formula & space group & case & functional & remark & result \\
\hline
MnP-type MoAs & Pnma & DFT-r2SCAN optimised structure, b0 < a0 < c0 & PBEsol + Boltzmann transport with a constant relaxation time & the same calculation in r2SCAN missed its lab check on Hall coefficients for a constant mean free path & ordinary low-field Hall coefficient RH for B ∥ a at 295 K (negative for electrons) -1.29 ×10⁻¹⁰ m³/C; initial slope dρ_H/dB of the ordinary Hall resistivity for B ∥ b at 295 K (negative if electron-like) -3.96 ×10⁻¹⁰ m³/C; RH (ordinary, B → 0, B ∥ c, T = 295 K, negative if electron-like) 3.16 ×10⁻¹⁰ m³/C; ordinary Hall effect (OHE) coefficient averaged over orientations at 295 K (weak field, negative for electrons) -0.696 ×10⁻¹⁰ m³/C \\
fluorinated β-Ga2O3(010), with 11.6 F per nm² & - & ligand transfer F* + NbCl5 → Cl* + NbFCl4, which hands Cl to a top Ga atom (originally bonded to 3 F and 2 O), 1.37 nm² cell & transition-state theory on RPBE//r2SCAN+rVV10 & r2SCAN+rVV10 missed its lab check on barriers; a higher saddle may lie on the way; a lower path may exist; the products lie above the transition state; the surface is metastable, as it has a lower form & log10 of the unimolecular rate constant in s⁻¹ at 150 °C, adsorbed state to transition state 5.4; log10 of the unimolecular rate constant in s⁻¹ at 250 °C, adsorbed state to transition state 6.7; log10 of the unimolecular rate constant in s⁻¹ at 350 °C, adsorbed state to transition state 7.6 \\
breaking of the In-As bond in a cluster model of InAs, In(OH)2(H2O)-AsH2, on reaction with HCl in the aqueous phase & - & microsolvated by 3 additional H2O, c(preassociated etchant) = 1 mol/L, entering ligand first adds to the metal center & ωB97M-V/SMD//B3LYP-D4 & this method missed its lab check; the change with temperature is unreliable; the metal has fewer neighbors than in many solids, so may react far more easily than its film; the metal may hold too few waters; ωB97M-V's barriers on metals are below measured ones & activation free energy at 80 °C (largest rise from the reactants or any earlier minimum) 103.6 kJ/mol; log₁₀(k_TST/s⁻¹) per bond (80 °C, [preassociated etchant] = 1 M) -2.5 \\
dissociative attachment process e + P(O)H → H⁻ + PO in the gas phase & - & - & r2SCAN-D4//ωB97X-D3(BJ) & not checked against measurements & reaction threshold energy from thermochemistry at 0 K 2.01 eV \\
the gas-phase reaction GaCl2(OSiH3) → GaCl(OSiH3) + Cl & - & - & PBE0-D3(BJ) & not checked against measurements & bond strength as the dissociation enthalpy at T = 298 K 401.2 kJ/mol; reaction entropy change at 298 K, 1 bar 133 J/(mol K) \\
conversion of adsorbed CH3OH and adsorbed fluorine into adsorbed CH3O and adsorbed HF on Mo(321) & - & - & RPBE//rev-vdW-DF2 & not checked against measurements & ΔE of reaction with adsorbates at infinite separation 0.39 eV \\
clean NiAl(110) with adsorbed BCl3 & - & coverage 1.08 × 10¹⁴ cm⁻², molecular state & vdW-DF2 & the same calculation in r2SCAN+rVV10 missed its lab check & adsorption energy E_ads (negative = exothermic) 0.01 eV \\
amorphous InGaZnO4 (cooled at 270 K/ps) & - & O atom (bonded to 1 In, 2 Ga and 2 Zn; 3.69 Å from the defect) at an O vacancy (charge +2; the missing O was bonded to 1 In and 2 Zn; nearest metals Zn at 1.9 Å, Zn at 2.3 Å, In at 2.4 Å, Zn at 3.3 Å and In at 3.3 Å) & r²SCAN & such values missed their lab check; a learned potential made the glass & ¹⁷O C_Q 2.93 MHz; EFG asymmetry parameter η 0.66 \\
monoclinic HfO2 & - & Ag dopant on a Hf site (Ag_Hf), total spin moment of 1 μB in the 0 charge state and 0 μB in the -1 charge state & HISS + one-dimensional multiphonon theory with HSE06 coupling & one charge is never the lowest (negative U); the host also self-traps holes; from an extrapolated curve; other routes probably dominate; such values missed their lab check badly, and real capture can be far faster & direct nonradiative multiphonon hole capture cross section at room temperature, initial charge state -1 9.5e-15 cm² \\
CH2F⁻ formation from CHF2CF2CH2F by gas-phase DEA with loss of neutral CHF2CF2 & - & parent molecule: 1,1,2,2,3-pentafluoropropane & r2SCAN-D4//ωB97X-D3(BJ) & not checked against measurements & reaction threshold energy from thermochemistry at 0 K 3.67 eV \\
4H-SiC & - & Mn on C's site, 4H polytype, quasi-cubic (k) C site, charge +2, 3 unpaired electrons, Mn relaxed off the site, like an interstitial beside a vacancy, no free-carrier scattering, 1e20 defects/cm³, averaged over directions & r2SCAN + T-matrix and Boltzmann transport & this method missed its lab check on dopants that give free carriers; leaves out scattering by the defect's spin or reorientation & κL (300 K, defect mass perturbation only) 239 W m-1 K-1 \\
TaP & I41md & freestanding 1.16 nm (100) film, number of atomic layers: 7, T: 300 K, transport axis: [001] & r²SCAN & not checked against measurements; magnetic here, unlike the bulk, perhaps spuriously & G_ball/W (ΔEF = -0.2 eV) 2.72 G₀/nm; G_ball/W (ΔEF = -0.1 eV) 2.49 G₀/nm; G_ball/W (ΔEF = +0.1 eV) 1.55 G₀/nm; G_ball/W (ΔEF = +0.2 eV) 1.90 G₀/nm \\
methylated amorphous SiO2 with 2.8 Si-CH3/nm² and 1.4 OH/nm² (model of SiOCH) & - & reaction O-[C3H9Si]* + TiBr4 → O-TiBr3* + [C3H9Si]Br at a full inhibitor layer of (dimethylamino)trimethylsilane (bound by SiMe3(NMe2) + H* → SiC3H9* + C2H7N; 0.7 per nm²), lateral cell area: 1.45 nm² & HSE06-D3(BJ)//r2SCAN+rVV10 & not checked against measurements; one patch of a glass that a learned potential made; the slab may have a lower form & transition-state energy referenced to the reactants at infinite separation 1.23 eV; Ea from the adsorbed state 1.98 eV; energy change of reaction from isolated reactants to adsorbed products -0.50 eV; reaction energy including product desorption, relative to the separated reactants -0.13 eV \\
gaseous GeH3(SH) & - & name: (sulfanyl)germane & binary-encounter-Bethe (BEB) theory on Hartree-Fock orbitals with an ωB97M-V threshold & not checked against measurements & total electron-impact ionization cross section at 10 eV 0.0591 Å²; total electron-impact ionization cross section at 12 eV 0.465 Å²; total electron-impact ionization cross section at 15 eV 1.68 Å²; total electron-impact ionization cross section at 20 eV 3.93 Å²; total electron-impact ionization cross section at 30 eV 6.75 Å²; total electron-impact ionization cross section at 50 eV 8.53 Å² \\
gas-phase reaction MoO2Br2 + Si(NH2)4 → MoO(NHSi(NH2)3)(OH)Br2 & - & second reactant: a molecular model of an amino group; surface modeled: silicon nitride & ωB97X-V & the new group bends back onto the metal, which a surface may not allow & H···N distance for the cleaved bond in the product 3.75 angstrom; product Mayer bond order for the broken hydrogen–nitrogen bond 0.00; Mo-N distance in the product (new bond) 1.90 angstrom; Mo-N Mayer BO (bond formed, product) 1.20; H-O distance in the product (new bond) 0.97 angstrom; H-O Mayer BO (bond formed, product) 0.93 \\
polar orthorhombic Pca2₁ HfO2 with Sr on an Hf site paired with a vacant O site at the 180° domain wall on (010) & - & with tetragonal displacements inverted across the wall and no slip of the polar layers, giving local Pbca order, defect associate of charge 0 occupying (0, 0, 0) and (0.25, -0.25, 0.25) in reduced coordinates of the nonpolar parent, 3-fold coordinated oxygen site, 53 Å² of wall per associate & HSE06 on r2SCAN+rVV10 geometries & not checked against measurements & trapping energy of the defect at the domain wall, positive if attractive 0.114 eV; magnitude of ΔE between the domains on either side of the wall 0.001 eV \\
alpha-GaN & - & interstitial H neighboring a vacancy on the N sublattice (H_i–V_N), total spin moment of 1 μB in the +1 charge state and 0 μB in the 0 charge state & r²SCAN & one charge is never the lowest (negative U); this method missed its lab check & (+1/0) donor level above the valence band 1.50 eV; (+1/0) donor level below the conduction band 0.87 eV \\
Mg interstitial in carbon-doped oxide (SiCOH) with CH3:Si = 2:3 & - & for q = +2, averaged over cells with only the lowest-energy site of each counted & r²SCAN & this method missed its lab check; the glass is a bond-switching model & nearest-neighbor distance of Mg 2.04 angstrom \\
C & Fd-3m & Cd on a lattice site (Cd_C) & HSE06 & - & free-to-bound emission linewidth at room temperature (electron capture in charge state 0) 0.25 eV \\
an isolated pair of neutral Mg and As atoms & - & lowest electronic state found, spin-unrestricted & scalar-relativistic Hartree-Fock & unlike r2SCAN's & N↑ − N↓ at 2 Å separation 3; N↑ − N↓ at 2.2 Å separation 3 \\
subsurface interstitial N under the ferromagnetic Co(0001) surface & - & 2.1 N atoms/nm², most stable site 2.15 to 4.3 Å deep & r2SCAN+rVV10 on rescaled rev-vdW-DF2 geometries & the same calculation in rev-vdW-DF2 missed its lab check on pure metals & nitrogen absorption energy (gas reference: NH3 minus 3/2 H2, negative for exothermic uptake) 1.66 eV; energy referenced to nitrogen adsorbed on the surface 0.82 eV \\
adsorbed NH + adsorbed O → adsorbed OH + adsorbed N over Rh(211) & - & - & RPBE//rev-vdW-DF2 & - & ETS − EIS, with the reactants adsorbed separately as the initial state 0.73 eV \\
antimony cluster (n = 3) on a bare TiN(100) substrate & - & lowest in energy among the heaped or upright isomers & r2SCAN+rVV10 & - & minimum Sb-Sb interatomic distance in the cluster 2.77 angstrom; d_min(Ti_surf) 3.00 angstrom; sum of the Bader charges of the cluster atoms -0.85 e; Σm_Hirshfeld over the cluster atoms (spin only) 0.7 μB; metal–support adhesion energy of the whole cluster, with the free cluster held in its adsorbed shape (positive if bound) 2.18 eV \\
hfac ligand loss from Ir(hfac)(CO)2* to give Ir(CO)2* and hfac* on Ir(211) & - & hfac: hexafluoroacetylacetonate & r2SCAN+rVV10//rev-vdW-DF2 & this method puts whole depositions too far uphill & ΔE of reaction with adsorbates at infinite separation -0.79 eV \\